{"formula": "HfTi3Si4", "sg": "Pmn21", "case": "Pmn21 order with 40% unlike pairs", "xc": "DFT-PBEsol", "remark": "doubtful: it includes the strain energy of another functional's geometry", "relative energy taking the P21/m atomic ordering with 30% unlike-species pairs as zero [meV atom⁻¹]": -0.526}